aqueous cleavage of the Si-O bond of SiF-O at a corner of the prism Si6O9, on the edge between its two triangles, whose other corners bear H (a cluster model of SiO2) by F⁻, 3 additional explicit water molecules, 1 M etchant, associative mechanism / LC-ωPBE-D3(BJ)/SMD//B3LYP-D4 (remark: this method missed its lab check) / Gibbs energy of the reactant complex relative to the separated reactants (25 °C) 31.4 kJ/mol / Gibbs energy of the first transition state relative to the separated reactants (Si-F forms, 25 °C) 43.5 kJ/mol / Gibbs energy of the first intermediate relative to the separated reactants (adduct, 25 °C) 6.4 kJ/mol / Gibbs energy of the second transition state relative to the separated reactants (Si-O forms, 25 °C) 18.9 kJ/mol / Gibbs energy of the second intermediate relative to the separated reactants (adduct, 25 °C) 12.2 kJ/mol / Gibbs energy of the third transition state relative to the separated reactants (Si-O breaks and 3 H transfers, 25 °C) 54.5 kJ/mol
H2F3⁻ attack on a Si(CH2SiH3)(OH)2-NHSiH3 cluster representing SiCN with Si–N bond rupture in aqueous medium, 3 additional explicit water molecules, 1 M etchant, associative mechanism / PBE0-D3(BJ)/SMD//B3LYP-D4 (remark: this method missed its lab check) / Gibbs energy of the reactant complex relative to the separated reactants (25 °C) 26.3 kJ/mol / Gibbs energy of the first transition state relative to the separated reactants (Si-F forms, 25 °C) 59.2 kJ/mol / Gibbs energy of the intermediate relative to the separated reactants (adduct, 25 °C) 6.1 kJ/mol / Gibbs energy of the product complex relative to the separated reactants (25 °C) -35.9 kJ/mol
aqueous-phase scission of the silicon–oxygen bond in Si(OH)3-OSiH3 (a molecular model for SiO2) by H3PO4, 3 additional explicit water molecules, 1 M etchant, associative mechanism / PBE0-D3(BJ)/SMD//B3LYP-D4 (remark: this method missed its lab check) / Gibbs energy of the reactant complex relative to the separated reactants (25 °C) 7.2 kJ/mol
aqueous-phase scission of the hafnium–oxygen bond in Hf(OH)3-OHf(OH)3 (a molecular model for HfO2) by HF, 1 extra explicit water, etchant concentration 1 mol dm⁻³, route on which the metal binds the new group first / r2SCAN-D4/SMD//B3LYP-D4 (remark: this method missed its lab check; includes the metal's uptake of water; the metal may hold too few waters; forms with a further bridge, which can be much lower, were left out) / Gibbs energy of the reactant complex relative to the separated reactants (25 °C) -27.8 kJ/mol / Gibbs energy of the first transition state relative to the separated reactants (Hf-F forms and H transfer, 25 °C) -14.9 kJ/mol / Gibbs energy of the first intermediate relative to the separated reactants (with the bond whole and a new group other than water on the metal, 25 °C) -87.7 kJ/mol / Gibbs energy of the second transition state relative to the separated reactants (H transfer, 25 °C) -48.2 kJ/mol / Gibbs energy of the second intermediate relative to the separated reactants (with the bond whole and a new group other than water on the metal, 25 °C) -86.0 kJ/mol / Gibbs energy of the third transition state relative to the separated reactants (Hf-O breaks, 25 °C) -23.2 kJ/mol
aqueous-phase rupture of the Ti–O linkage in Ti(OH)3-OTi(OH)3, a cluster mimicking TiO2, by a pair of HF molecules, 3 additional explicit water molecules, 1 M preassociated etchant, incoming ligand binds to the metal first / r2SCAN-D4/SMD//B3LYP-D4 (remark: this method missed its lab check; includes the metal's uptake of water; the metal may hold too few waters; forms with a further bridge, which can be much lower, were left out) / Gibbs energy of the reactant complex relative to the separated reactants (25 °C) -20.7 kJ/mol / Gibbs energy of the first transition state relative to the separated reactants (Ti-F forms, 25 °C) -9.5 kJ/mol / Gibbs energy of the first intermediate relative to the separated reactants (with the bond whole and a new group other than water on the metal, 25 °C) -45.9 kJ/mol / Gibbs energy of the second transition state relative to the separated reactants (Ti-F forms, 25 °C) -31.2 kJ/mol / Gibbs energy of the second intermediate relative to the separated reactants (with the bond whole and a new group other than water on the metal, 25 °C) -86.7 kJ/mol / Gibbs energy of the third transition state relative to the separated reactants (Ti-O breaks, 25 °C) -32.6 kJ/mol
aqueous Ga-O scission with H2O2 as the etching species (no O-O cleavage, GaF2(H2O)-OGa(OH)2(H2O) cluster for Ga2O3), 3 extra explicit H2O, [etchant] = 1 M, incoming ligand coordinates to the metal first / ωB97M-V/C-PCM//B3LYP-D4 (remark: this method missed its lab check; includes the metal's uptake of water; the metal may hold too few waters; forms with a further bridge, which can be much lower, were left out) / Gibbs energy of the reactant complex relative to the separated reactants (25 °C) -35.5 kJ/mol / Gibbs energy of the first transition state relative to the separated reactants (Ga-O forms and H transfer, 25 °C) -7.8 kJ/mol / Gibbs energy of the intermediate relative to the separated reactants (with the bond whole and a new group other than water on the metal, 25 °C) -31.8 kJ/mol / Gibbs energy of the second transition state relative to the separated reactants (Ga-O breaks, 25 °C) 1.2 kJ/mol / Gibbs energy of the product complex relative to the separated reactants (25 °C) -15.0 kJ/mol
the aqueous oxidation of the Si-Ge bond of SiF3-Ge(GeH3)3 (a cluster model of SiGe) by H2O2, 3 further explicit waters, etchant at 1 mol/L, multistep oxidation / ωB97M-V/SMD//B3LYP-D4 (remark: this method missed its lab check) / Gibbs energy of the reactant complex relative to the separated reactants (25 °C) 28.8 kJ/mol / Gibbs energy of the first transition state relative to the separated reactants (Si-O forms and H transfer, 25 °C) 37.5 kJ/mol / Gibbs energy of the intermediate relative to the separated reactants (adduct, 25 °C) 34.0 kJ/mol / Gibbs energy of the second transition state relative to the separated reactants (Ge-O forms, Si-Ge breaks, O-O breaks and H transfer, 25 °C) 67.8 kJ/mol / Gibbs energy of the product complex relative to the separated reactants (25 °C) -427.4 kJ/mol
aqueous-phase scission of the aluminum–nitrogen bond in AlCl2(H2O)-NHAl(OH)2(H2O) (a molecular model for AlN) by HCl, 3 additional explicit water molecules, 1 M preassociated etchant, incoming ligand binds to the metal first / r2SCAN-D4/SMD//B3LYP-D4 (remark: this method missed its lab check; a structure keeps a stray imaginary mode; includes the metal's uptake of water; the metal may hold too few waters; forms with a further bridge, which can be much lower, were left out) / Gibbs energy of the reactant complex relative to the separated reactants (25 °C) -39.8 kJ/mol
the aqueous cleavage of the Si-Sb bond of Si(OH)3-SbH2 (a cluster model of antimony-doped silicon) by OH⁻, 3 further explicit waters, etchant at 1 mol/L, associative path / PBE0-D3(BJ)/SMD//B3LYP-D4 (remark: this method missed its lab check) / Gibbs energy of the reactant complex relative to the separated reactants (25 °C) -16.2 kJ/mol / Gibbs energy of the first transition state relative to the separated reactants (Si-O forms, 25 °C) 41.6 kJ/mol / Gibbs energy of the first intermediate relative to the separated reactants (adduct, 25 °C) 7.5 kJ/mol / Gibbs energy of the second intermediate relative to the separated reactants (with the bond broken and a new group on the center, 25 °C) -62.6 kJ/mol / Gibbs energy of the third transition state relative to the separated reactants (H transfer, 25 °C) -30.2 kJ/mol / Gibbs energy of the product complex relative to the separated reactants (25 °C) -76.4 kJ/mol
oxidation of the Si-Si bond of SiH(OH)-Si by H2O2 with F⁻ in water, on an edge of a ten-atom silicon cage capped with H as on a (100) face (cluster model), stepwise oxidation by 1 molar preassociated etchant with 3 added explicit waters / r2SCAN-D4/SMD//B3LYP-D4 (remark: this method missed its lab check) / Gibbs energy of the reactant complex relative to the separated reactants (25 °C) 2.7 kJ/mol / Gibbs energy of the first transition state relative to the separated reactants (Si-O forms and 2 H transfers, 25 °C) 50.2 kJ/mol / Gibbs energy of the intermediate relative to the separated reactants (adduct, 25 °C) 38.2 kJ/mol / Gibbs energy of the second transition state relative to the separated reactants (Si-O forms, Si-Si breaks, O-O breaks and 2 H transfers, 25 °C) 22.0 kJ/mol / Gibbs energy of the product complex relative to the separated reactants (25 °C) -482.9 kJ/mol
oxidation of the Si-H bond of Si(SiH3)2(OH)-H by H2O2 in F⁻-containing aqueous solution, Si(SiH3)2(OH)-H modelling Si, stepwise oxidation by 1 molar preassociated etchant with 3 added explicit waters / LC-ωPBE-D3(BJ)/SMD//B3LYP-D4 (remark: this method missed its lab check) / Gibbs energy of the reactant complex relative to the separated reactants (25 °C) 13.1 kJ/mol / Gibbs energy of the intermediate relative to the separated reactants (adduct, 25 °C) 47.7 kJ/mol / Gibbs energy of the second transition state relative to the separated reactants (H-O forms, Si-H breaks, O-O breaks and H transfer, 25 °C) 116.1 kJ/mol / Gibbs energy of the product complex relative to the separated reactants (25 °C) -421.2 kJ/mol
hydrolytic cleavage in water of the silicon–fluorine bond on a halogen-etched silicon surface modeled as a Si(SiH3)3–F cluster, no-adduct direct mechanism, +1 explicit H2O, neat water / DLPNO-CCSD(T)/CBS//B3LYP-D4 plus ωB97M-V/SMD solvation (remark: this method missed its lab check) / Gibbs energy of the reactant complex relative to the separated reactants (25 °C) 22.4 kJ/mol / Gibbs energy of the transition state relative to the separated reactants (Si-O forms, Si-F breaks and 2 H transfers, 25 °C) 113.9 kJ/mol / Gibbs energy of the product complex relative to the separated reactants (25 °C) 34.9 kJ/mol